When an ordered alloy with As substituting for 1 of 8 N atoms in aluminum nitride (AlN) [P6₃mc] (WZ structure, P3m1 Al₈N₇As cell, charge state q = 0, (10-10)[-12-10] shear loading, other σij = 0) is calculated with RPBE, the true shear stress (at 17.5% shear strain) is 11.3 GPa, the true shear stress (at 19.2% shear strain) is 11.4 GPa, the true shear stress (at 20.1% shear strain) is 11.3 GPa, the true shear stress (at 21% shear strain) is 11.3 GPa, the true shear stress (at 24.5% shear strain) is 11.6 GPa and the true shear stress (at 28% shear strain) is 11.3 GPa.
When molybdenum (Mo) [Im-3m] (relaxed (112)[-1-11] shear, constant hydrostatic P = 4 GPa, stress and strain measured from the pressurized state) is calculated with PBEsol, the true shear stress (at 19.2% shear strain) is 16.8 GPa and the true shear stress (at 21% shear strain) is 16.1 GPa.
We ran RPBE on an ordered alloy with As substituting for 1 of 16 Si atoms in silicon (Si) [Fd-3m] (Si₁₅As (F-43m), uncharged cell, pure shear stress on (111) along [11-2], other stresses zero) and found that its true shear stress (at 42% shear strain) is 6.88 GPa.
We ran RPBE on zirconium diboride (ZrB₂) [P6/mmm] (AlB₂-type, (11-20)[0001] shear, other stress components relaxed) (remark: past the first instability in r2SCAN) and found that its true shear stress (at 24.5% shear strain) is 44.1 GPa, its true shear stress (at 28% shear strain) is 45.6 GPa, its true shear stress (at 31.5% shear strain) is 45.4 GPa and its true shear stress (at 35% shear strain) is 43.6 GPa.